## stannite Cu2CdSiTe4 in I-42m
HSE06+D3 results
formation energy: -0.22 eV per atom

## Ag2Mg3Sr in P6/mmm
r2SCAN results
formation energy: -0.19 eV per atom

## NiO2 in Pbcn
r2SCAN+U+rVV10 results
formation energy: -0.60 eV per atom

## Sc7Sb9S24 in P1
r2SCANh results
formation energy: -1.09 eV per atom

## NbCoBiO5 in Pbam
r2SCAN+U results
formation energy: -2.09 eV per atom

## Ni2Al3Ge in Pnma
r2SCAN results
formation energy: -0.44 eV per atom

## HfLuN2 in I41/amd
r2SCAN results
formation energy: -2.00 eV per atom

## LaSiI in P-3m1
r2SCAN results
formation energy: -1.27 eV per atom

## K2SeS4 in P41212
r2SCAN results
formation energy: -0.69 eV per atom

## RuNi2Zr2GdSb3 in P3m1
r2SCAN results
formation energy: -0.87 eV per atom

## SnMnGeO6 in P42nm
r2SCAN+U results
formation energy: -1.87 eV per atom

## Ti2Hf3GeO12 in I41/a
r2SCAN results
formation energy: -3.33 eV per atom

## GdB3O6 in P-6c2
r2SCAN results
formation energy: -2.84 eV per atom

## GeSbAsTe in R3m
r2SCAN+rVV10 results
formation energy: -0.02 eV per atom

## YTe2 in Immm
r2SCAN+rVV10 results
formation energy: -1.40 eV per atom

## SnIn2SrO6 in R3
HSE06 results
formation energy: -1.88 eV per atom

## Ni2Cu7Te12 in Pm
r2SCAN+rVV10 results
formation energy: -0.09 eV per atom

## Mg2NaKH2F4 in Immm
PBE0 results
formation energy: -2.33 eV per atom

## Pd12P2H5 in Pmm2
r2SCAN results
formation energy: -0.25 eV per atom

## Pd2Li2H3 in Cmmm
r2SCAN results
formation energy: -0.36 eV per atom

## Cs2Hf3O8 in Immm
r2SCAN0 results
formation energy: -2.96 eV per atom

## AlBO3 in C2/m
r2SCAN results
formation energy: -2.88 eV per atom

## InKSiTe4 in I222
r2SCAN results
formation energy: -0.56 eV per atom

## Zn5MgAs4 in I41cd
r2SCAN+rVV10 results
formation energy: -0.29 eV per atom